First-principles data

F1 O4 P1 W1 (#15)
functional: WC
computed Eg: 0.00 eV

HfTi9Ge6 (P312), neutral Ti vacancy (site 4 of 4), 32-atom cell, from the pure elements
functional: optPBE-vdW
remark: doubtful: it includes the strain energy of another functional's geometry
ΔEf: 1.99 eV

In3 La2 Mg1 Zn4 (#21), substitutional Ge impurity at the In site (4-fold site), 1 in 9
functional: LDA
density of electronic states g(E) within roughly 0.4 eV on either side of the Fermi level: 0.358 states/eV per atom

Cu5 Mg1 (#155), (101̄0) face, 3.9 Å film
functional: MACE-MPA-0 (machine-learned potential)
surface energy σ: 1.27 J m-2

Ba1 Ni1 Si1 (#129)
functional: MACE-MPA-0 (machine-learned potential)
K0: 29 GPa

YbCd2 (P63/mmc), (10-10) surface, 10.2 Å film
functional: PBEsol
surface energy σ: 0.86 J m-2

HfFeNiSi2 (I-4m2)
functional: SCAN
density of electronic states g(E) within roughly 0.4 eV on either side of the Fermi level: 0.489 states/eV per atom

Hf5 Ni1 Ru4 (#123), (101) face, 12.5 Å film
functional: r2SCAN+rVV10
work function: 3.81 eV

Cd3 Mg1 S1 Te3 (#156), (112̄0) face, 8.9 Å film
functional: N12-SX
VBM depth below vacuum: 5.74 eV

trirutile MgBi₂O₆, (001) face, 4.9 Å film
functional: PBEsol
computed direct band gap: 0.806 eV
observed: MgBi2O6 (P42/mnm): band gap = 1.8 eV (approximate, n-type conducting)

F3 Rh1 (#227), substitutional Br impurity at the F site, 1 in 24
functional: HSE06
computed largest eigenvalue gap in the neighborhood of the Fermi level: 2.921 eV
computed energy gap between occupied and unoccupied states: 2.921 eV

Ni1 O4 V1 (#15)
functional: EV93
net magnetic moment μ: 0.17 μB/atom